Simulation summary

Within DFT-r2SCAN, monoclinic potassium silver oxide (K4Ag3O6) in C2/m, no. 12 is found to have an effective electron mass in the b direction of 4.8 m0 and an effective electron mass in the c direction of 9.6 m0.

monoclinic Ba2Ti4O9F2 in C2/m, no. 12 was studied in DFT-r2SCAN, where its effective electron mass in the b direction equals 1.2 m0, its electron effective mass at 19° from the normal to the bc plane equals 9.5 m0 and its m_e* at 19° from c equals 37 m0.

orthoferrite EuFeO3 in Pnma, no. 62 was studied in r2SCAN+U, where its effective electron mass in the c direction equals 8.2 m0, its effective electron mass in the b direction equals 10 m0 and its a-axis electron effective mass equals 12 m0.

Cs2AgAlSb2 in Ibam was studied in r2SCAN+rVV10, where its effective electron mass in the c direction equals 0.14 m0, its a-axis electron effective mass equals 0.22 m0 and its effective electron mass in the b direction equals 6.8 m0.

Within r2SCAN+rVV10, C10H9FN2O4 in P-1 is found to have an electron m* at 3° relative to [10−1] of 3.1 m0 and an electron effective mass at 12° from the b axis of 25 m0.

Within r2SCAN+rVV10, SrPaBr6 in C2/c is found to have an electron m* at 21° relative to [101] of 29 m0.

Within DFT-r2SCAN, YRhNpO6 in P-31c is found to have an electron effective mass in the ab plane of 3.7 m0 and an effective electron mass in the c direction of 16 m0.

Within DFT-r2SCAN, monoclinic SrReO4Cl in C2/m, no. 12 is found to have an electron effective mass at 19° from c* of 2.7 m0, an electron m* at 19° relative to the a axis of 3.0 m0 and an effective electron mass in the b direction of 3.5 m0.

Within DFT-r2SCAN, O3-NaScO2 in R-3m is found to have an electron effective mass in the ab plane of 1.1 m0 and an effective electron mass in the c direction of 1.7 m0.

Within DFT-r2SCAN, monoclinic AgIn(HPO4)2 in P2_1/c, no. 14 is found to have a m_e* (⊥ ab) of 0.45 m0, an effective electron mass in the b direction of 0.51 m0 and an a-axis electron effective mass of 0.52 m0.

Within DFT-r2SCAN, rhombohedral potassium lithium rhodium fluoride (K2LiRh3F12) in R-3m, no. 166 is found to have an electron effective mass in the ab plane of 6.0 m0.

FrPd2F5 in Imma was studied in DFT-r2SCAN, where its effective electron mass in the c direction equals 3.4 m0, its a-axis electron effective mass equals 5.6 m0 and its effective electron mass in the b direction equals 5.7 m0.

triclinic C12H9F3N2Si in P-1, no. 2 was studied in r2SCAN+rVV10, where its electron effective mass at 17° from the normal to the bc plane equals 1.6 m0 and its electron m* at 6° relative to [01−1] equals 3.3 m0.

orthorhombic rubidium copper zinc sulfide (RbCuZnS2) in Cmme, no. 67 was studied in DFT-r2SCAN, where its effective electron mass in the c direction equals 0.40 m0, its a-axis electron effective mass equals 0.44 m0 and its effective electron mass in the b direction equals 0.54 m0.

Within r2SCAN+rVV10, monoclinic cesium zinc chloride (CsZnCl3) in C2/m, no. 12 is found to have an electron effective mass at 20° from c* of 0.51 m0 and an electron mass transverse to that direction of 0.43 m0.

Cs2MgSn in Cmcm was studied in DFT-r2SCAN, where its effective electron mass in the c direction equals 0.45 m0, its a-axis electron effective mass equals 0.58 m0 and its effective electron mass in the b direction equals 0.64 m0.

monoclinic potassium sodium thallium chloride (KNa2Tl3Cl6) in C2/m, no. 12 was studied in r2SCAN+rVV10, where its effective electron mass in the b direction equals 0.62 m0, its effective electron mass in the c direction equals 0.78 m0 and its effective electron mass along a* equals 3.4 m0.

hexagonal CsCmTe2 in P6_3/mmc, no. 194 was studied in r2SCAN+rVV10, where its electron effective mass in the ab plane equals 0.48 m0 and its effective electron mass in the c direction equals 0.72 m0.

Within r2SCAN+U, weberite Na2NiInF7 is found to have an a-axis electron effective mass of 0.59 m0, an effective electron mass in the b direction of 0.60 m0 and an effective electron mass in the c direction of 0.61 m0.

monoclinic sodium terbium zirconium selenide (Na2Tb2ZrSe6) in C2/m, no. 12 was studied in r2SCAN+rVV10, where its effective electron mass in the b direction equals 0.51 m0, its electron m* at 4° relative to the a axis equals 0.55 m0 and its electron effective mass at 4° from c* equals 1.0 m0.

monoclinic magnesium manganese vanadium oxide (MgMn2V4O12) in C2, no. 5 was studied in r2SCAN+U, where its electron m* at 18° relative to [101] equals 7.6 m0 and its electron m* at 19° relative to [10−1] equals 12 m0.

Within DFT-r2SCAN, hexagonal lanthanum magnesium phosphide (LaMg3P3) in P6_3/mmc, no. 194 is found to have an electron effective mass in the ab plane of 0.41 m0 and an effective electron mass in the c direction of 1.2 m0.

trigonal rubidium bismuth chloride (Rb3Bi2Cl9) in P321, no. 150 was studied in r2SCAN+rVV10, where its electron effective mass in the ab plane equals 0.77 m0 and its effective electron mass in the c direction equals 0.83 m0.

Within r2SCAN+rVV10, Ca4Bi2Te in I-42d is found to have an electron effective mass in the ab plane of 1.5 m0 and an effective electron mass in the c direction of 1.4 m0.